First-principles data

compound; space group; case; theory; remark; result
amorphous ternary oxide containing gallium and zinc in a mole ratio of 2 to 1; -; "Zn atom (bonded to 5 O; to 6 O without the defect; 3.00 Å from the defect) at interstitial H (charge -1; as H on metal; nearest metals Ga at 1.7 Å, Zn at 1.8 Å, Ga at 2.2 Å, Zn at 3.0 Å and Ga at 3.1 Å)"; HSE06 on r2SCAN geometries; "such values missed their lab check; a learned potential made the glass; usually not the lowest form at this charge"; ⁶⁷Zn NQCC (C_Q) 19.8 MHz
aluminum-doped ZnTe (F-43m) with a dopant concentration of 5.6×10²⁰ atoms/cm³ (3.12% of the zinc replaced); -; periodic doping, neutral charge state, lattice vectors held at pristine r2SCAN+rVV10 values, SOC off; DFT-r2SCAN; not checked against measurements; ratio of free-electron concentration to dopant concentration 1
2H-tungsten disulfide; #194; carbon incorporated on the sulfur sublattice (CS), spin magnetic moments of 0 and 1 μB in charge states 0 and -1, respectively; HISS + one-dimensional multiphonon theory with HSE06 coupling; "from an extrapolated curve; other routes probably dominate; such values missed their lab check badly, and real capture can be far faster"; electron capture cross-section σn at 300 K via direct multiphonon emission, defect charge q = 0 before capture 1.9e-24 cm²
ZrCp(NMe2)3 adsorbed on hydroxylated β-Ga2O3(010), with 5.8 terminal OH and 5.8 bridging OH per nm²; -; molecular adsorbate, areal density 0.73 nm⁻²; ωB97M-V//r2SCAN+rVV10; not checked against measurements; binding energy to the surface (negative if bound) -1.27 eV
cubic yttrium oxide; #206; nitrogen incorporated on the oxygen sublattice complexed with nitrogen incorporated on the oxygen sublattice (NO–NO), +2 charge state, S = 1, near-C2 symmetry; DD-PBE0 on HSE06 geometries; -; "integrated spin density summed over all N sites 1.72 electrons; integrated spin density summed over all O sites 0.09 electrons; integrated spin density summed over all Y sites 0.18 electrons"
amorphous In-Ga oxide (In:Ga = 2:1); -; "O atom (bonded to 1 In and 2 Ga; 2.49 Å from the defect) at interstitial H (charge -1; as H on metal; nearest metals In at 1.8 Å, Ga at 2.5 Å, Ga at 2.8 Å, Ga at 2.9 Å and Ga at 3.0 Å)"; LAK on r2SCAN geometries; "such values missed their lab check; a learned potential made the glass; usually not the lowest form at this charge; includes a lasting rearrangement of the glass; the sign means little, as η is near 1"; NQCC C_Q for ¹⁷O 4.44 MHz
wurtzite zinc oxide; -; nitrogen incorporated on the oxygen sublattice complexed with sodium incorporated on the zinc sublattice (NO–NaZn), charge +4, C1 symmetry, local vibrational mode: the 2nd highest of 5 found about its light atoms, mainly a stretch of O-N; HSE06 at r2SCAN's lattice; "its lab check passed, but had no case like this; further local modes may be missing"; harmonic frequency 1372 cm-1
amorphous 4:1:1 indium-gallium-zinc oxide; -; O atom (bonded to 3 In and 1 Zn at 2.15 to 2.24 Å), undefected host, quenched structure no. 6; LAK on r2SCAN geometries; "such values missed their lab check; a learned potential made the glass"; NQCC C_Q for ¹⁷O -0.91 MHz
o-hafnium oxide; #29; nitrogen incorporated on the oxygen sublattice complexed with scandium incorporated on the hafnium sublattice (NO–ScHf), charge +1, spin 1/2, on the O site with 3 Hf at a mean 2.10 Å, about C1 symmetry, nucleus: Sc with 6 O at 1.99 to 2.27 Å and 1 N at 2.08 Å, part of the defect, 2.08 Å from the atom with the most spin; DD-PBE0 on HSE06 geometries; "not checked against measurements; the electron may be partly the host's own"; scandium-45 quadrupole coupling constant (QCC) 24.8 MHz
SiO₂ (amorphous, free surface OH: 1.4 nm⁻²); -; "etch step (*O)Si(OH)3 + H2O(g) → *OH + Si(OH)4(g) (H2O breaking the last Si-O back bond; once the site has reacted with 2 H2O), initial d(Si-O) = 1.62, 1.63, 1.63, 1.64 Å at the reacting Si, 1.64 Å bond broken, cell area 1.45 nm²"; r2SCAN+rVV10; "this method missed its lab check on barriers; a higher saddle may lie on the way; one patch of a glass that a learned potential made; one site of one small amorphous model; the barrier may be largely the molecule's release from another site; the surface is metastable, as it has a lower form"; "activation barrier relative to the adsorbed reactants 2.00 eV; ETS (relative to separated reactants) 0.64 eV; reverse barrier from the adsorbed products 0.98 eV; largest forward energy span between any two states of the reaction profile, including desorption 2.18 eV"
platinum; #225; freestanding 1.13 nm thick membrane with (111) surface orientation, made, 5 atomic layers thick, top surface covered by an ordered hydrogen overlayer at 7.5 atoms nm⁻², T = 300 K, current ∥ [101̄]; DFT-PBEsol; not checked against measurements; "ballistic conductance per unit width for a Fermi level shift of -0.2 eV 24.8 G₀/nm; ballistic conductance per unit width for a Fermi level shift of -0.1 eV 26.6 G₀/nm; ballistic conductance per unit width for a Fermi level shift of +0.1 eV 19.7 G₀/nm; ballistic conductance per unit width for a Fermi level shift of +0.2 eV 17.5 G₀/nm"
monoclinic ZrO2; P21/c; F on O's site next to interstitial F, charge +1, spin 1/2, on the O site with 3 Zr at a mean 2.09 Å, about C1 symmetry, nucleus: O with 3 Zr at 2.06 to 2.16 Å, 2.45 Å from the atom with the most spin; r2SCAN on HSE06 geometries; in a test radical the isotropic part was over 25% off the all-electron value; "¹⁷O hyperfine coupling (Axx + Ayy + Azz)/3 -26.9 MHz; ¹⁷O dipolar hyperfine coupling T (A∥ = a_iso + 2T) -20.0 MHz"
heavily doped InGaZnO₄ (R3m) in which 1.4×10²¹ bromine atoms per cm³ replace 2.78% of the oxygen atoms; -; Ga, Zn in separate layers, ordered array of neutral dopants, site adjacent to 1 Ga and 3 Zn atoms, undoped-host r2SCAN cell, site point group Cs, SOC off; DFT-r2SCAN; not checked against measurements; "Fermi level relative to the conduction band minimum in the rigid-band model of the undoped host with the same number of electrons 1.338 eV; Fermi-level density of states N(EF) for the same number of electrons in rigid host bands 2.1e+21 per eV per cm³"
H₂* → 2H* step on Rh(211) precovered with hexafluoroacetylacetonate (hfac) at 2.2 per nm²; -; 1.78 nm² cell, hfac: hexafluoroacetylacetonate; harmonic transition-state theory on rev-vdW-DF2; "this method missed its lab check on clean surfaces' barriers; it may split as it lands; the search may have missed a lower arrangement of the layer"; "log₁₀ of the forward rate constant kf (s⁻¹) at 200 °C 13.0; log₁₀ of the forward rate constant kf (s⁻¹) at 300 °C 13.1; log₁₀ of the forward rate constant kf (s⁻¹) at 400 °C 13.1"
rhombohedral LaAlO3; R-3c; Co migration by the interstitial mechanism, path: the lowest for long-range travel, charge 0; DFT-PBEsol; "rough, as the host's stress is far from linear; a rival form or path lies close; depends on the cell's size; not checked against measurements"; pressure derivative of the migration barrier, dE_m/dP 5.1 Å3
α-beryllium oxide; -; titanium incorporated on the beryllium sublattice complexed with a beryllium vacancy defect (TiBe–VBe), at the global minimum of its migration energy profile; DFT-HSE06; "a rival form or path lies close; not checked against measurements"; "minimum principal component of the elastic dipole tensor for q = 0 (positive = expansive) 3.9 eV; intermediate eigenvalue of the elastic dipole tensor in charge state 0 (positive for lattice expansion) 13.9 eV; largest principal value of the elastic dipole tensor in charge state 0 (positive for lattice expansion) 18.4 eV"
iridium monosilicide; #62; tin incorporated on the iridium sublattice (SnIr); RPBE on r2SCAN geometries; not checked against measurements; dissolution energy of Sn with elemental bulk Sn and Ir as reference states 2.12 eV
clean GaN(11-20); -; "reaction AsH3(g) → AsH2* + H* (dissociative adsorption; AsH2 goes to the Ga atom and H to the N atom) at two bonded surface atoms (bare Ga and bare N), 1.14 nm² cell"; transition-state theory on rev-vdW-DF2//r2SCAN+rVV10; "r2SCAN+rVV10 missed its lab check on barriers; a higher saddle may lie on the way"; "log_10 r for barrier crossing from the gas phase (r in s⁻¹ per unoccupied site, p = 1 Torr, T = 700 °C) 1.0; log_10 r for barrier crossing from the gas phase (r in s⁻¹ per unoccupied site, p = 1 Torr, T = 900 °C) 1.4; log_10 r for barrier crossing from the gas phase (r in s⁻¹ per unoccupied site, p = 1 Torr, T = 1100 °C) 1.8; base-10 log of the elementary-step rate constant, in s⁻¹, from the adsorbed initial state at 700 °C 8.0; base-10 log of the elementary-step rate constant, in s⁻¹, from the adsorbed initial state at 900 °C 8.9; base-10 log of the elementary-step rate constant, in s⁻¹, from the adsorbed initial state at 1100 °C 9.5"
reaction Hf(N(CH3)2)Cp(NH)* + H* → HfCp(NH)* + HN(CH3)2* on Hf/N-terminated HfN(100); -; -; harmonic transition-state theory on optB88-vdW//rev-vdW-DF2; the same calculation in rev-vdW-DF2 missed its lab check on barriers; log10 of the reverse rate constant in s⁻¹ at 300 °C, per site at unit coverages 8.2
RuCl₃ + CH₃Cl abstraction channel of the gas-phase RuCl₄ + CH₃ reaction; -; -; PW6B95-D3(BJ)//ωB97X-D3(BJ); "the same calculation in ωB97M-V missed its lab check on transition metals' reaction enthalpies; a ground state's spin is unsure"; ΔrH(298 K) -109.5 kJ mol⁻¹
a Si vacancy near the interface of SiO2 on Si0.75Ge0.25(110) strained to Si; -; 8.7 Å into the Si0.75Ge0.25 from interface 1, at a site bonded to 3 Ge + 1 Si; DFT-HSE06; "one site in one model; one charge is only metastable; not converged with the cell's size; this method missed its lab check"; "ET,vert(+2→+1) − EV(Si₀.₇₅Ge₀.₂₅) -0.15 eV; E(q = +1, geometry of q = +2) − E(q = +1, relaxed geometry) 0.15 eV; ET,vert(+1→+2) − EV(Si₀.₇₅Ge₀.₂₅) -0.46 eV; E(q = +2, geometry of q = +1) − E(q = +2, relaxed geometry) 0.16 eV; total mass-weighted displacement, +2/+1 4.9 amu^½ Å"
bixbyite scandium oxide; -; magnesium incorporated on the scandium sublattice complexed with nitrogen incorporated on the oxygen sublattice (MgSc–NO), minimum-energy configuration at every charge state; DFT-HSE06; "the supercell may bias an open shell's anisotropy; not checked against measurements"; "lowest principal elastic dipole moment at charge +1 and EF = Ev (positive sign: defect expands the lattice) -4.9 eV; P2 (principal elastic dipole components ordered P1 ≤ P2 ≤ P3, positive = expansive), q = +1, EF = E_VBM 4.0 eV; largest eigenvalue of the defect force-dipole tensor at charge +1, with the Fermi level at the valence band edge (positive when the defect expands the lattice) 6.2 eV"
amorphous In-Ga-Zn oxide (In:Ga:Zn = 1:1:4); -; metal atom (of those within 4 Å) whose 1s level changes most at interstitial H (charge +1); HSE06 ΔSCF on r2SCAN geometries; "not checked against measurements; a learned potential made the glass; some sites include a lasting rearrangement of the glass"; "site-to-site variation (1σ) in the Ga 2p core-level shift across the 4 sites where the atom in question is Ga 0.23 eV; site-to-site variation (1σ) in the Zn 2p core-level shift across the 14 sites where the atom in question is Zn 0.40 eV"
antiparallel-stacked bilayer CdBr₂ (AbC CbA); -; stacking listed bottom to top, anions in uppercase; rev-vdW-DF2; "not checked against measurements; sensitive to the choice of valence shells"; "relative stacking energy (AbC AcB set to zero) 61.48 meV per unit cell; spacing of the atomic planes bounding the van der Waals gap 3.822 Å"
an extra Fe atom in fluorosilicate glass (SiOF) with 7% F; -; charge +1, Fermi level at mid-gap, mean over cells' lowest sites; DFT-r2SCAN; "not checked against measurements; the glass is a bond-switching model"; "E_sol vs. bulk Fe 2.95 eV; solution energy relative to an isolated Fe atom -1.68 eV"
zinc blende indium phosphide; #216; indium-on-phosphorus antisite (InP), spin magnetic moments of 2 and 1 μB in charge states 0 and -1, respectively; DFT-HSE06; such values missed their lab check; emission FWHM at 0 K for hole capture in charge state -1 0.15 eV
Zr-site-substituted BaZrO₃ in the perovskite structure (6 Sn per 8 f.u.); -; one special quasirandom structure relaxed to zero stress, space group P4/mmm, pseudocubic a ≤ b ≤ c; DFT (LDA); "the same calculation in PBEsol on the r2SCAN+rVV10 structure missed its lab check; its symmetry isn't settled"; "optical relative permittivity parallel to a 4.70; ε∞ (E ∥ b) 4.70; high-frequency dielectric constant along c 4.67"
adsorbed H atom on the Si-terminated NbSi₂(101̄2) surface precovered with 7.8 F atoms/nm²; -; A = 1.53 nm²; optB88-vdW//rev-vdW-DF2; "the same calculation in rev-vdW-DF2 missed its lab check on clean surfaces; the surface itself rearranges; the layer has a lower arrangement that the search missed"; "energy of formation from H₂(g) -0.27 eV; shift in adsorption energy vs. the clean surface (positive if weaker) 0.15 eV"
amorphous ternary oxide containing indium and zinc in a mole ratio of 2 to 1; -; "Zn atom (bonded to 4 O; 3.85 Å from the defect) at interstitial H (charge -1; as H on metal; nearest metals Zn at 1.7 Å, In at 1.9 Å, Zn at 2.8 Å, Zn at 3.0 Å and Zn at 3.4 Å)"; LAK on r2SCAN geometries; "such values missed their lab check; a learned potential made the glass; usually not the lowest form at this charge; includes a lasting rearrangement of the glass"; ⁶⁷Zn NQCC (C_Q) 26.3 MHz
bare C54-TiSi2(001); -; O atom (bonded to Si and Ti of the surface) of reacted SOCl2 (split into S (on Si and Ti), O (on Si and Ti) and 2 × Cl (on Ti)), coverage 0.64 per nm²; r2SCAN ΔSCF on r2SCAN+rVV10 geometries; "its lab check passed, but had no case like this; the thin slab distorts; the surface is metastable, as it has a lower form; other products may be lower"; O 1s BE (vs. EF, one-point calibration to experiment) 529.77 eV
a shorted capacitor of polar (Pca21) Hf0.5Zr0.5O2 (001) between Mo(110) electrodes; -; 8 cation planes thick, ordered alloy, bcc Mo strained to fit the film, abrupt single-domain model, polarization counted from cubic fluorite, with Mo in place of all the outermost cations and 1 O added for each outermost cation at its top interface, polarized away from the top interface, at the interface that the polarization points toward; r2SCAN+rVV10; "not checked against measurements; the film became distorted at an interface; the film reconstructed here"; "areal density of Zr(film)–Mo(electrode) contacts 13.9 per nm²; minimum distance between Zr in the film and Mo in the electrode 2.82 Å; mean contact distance d(Zr_film–Mo_electrode) 3.21 Å"
boron nitride; #216; nitrogen-on-boron antisite (NB), charge +1, spin 1/2, about C3v symmetry, nucleus: N with 3 N at 1.46 Å, part of the defect, 2.03 Å from the atom with the most spin; PBEsol on HSE06 geometries; -; "isotropic hyperfine parameter A_iso of ¹⁴N 121 MHz; nitrogen-14 anisotropic hyperfine parameter (A∥ − a)/2 18.5 MHz; ¹⁴N NQCC -6.77 MHz; Voronoi spin population of the atom 0.307 electrons"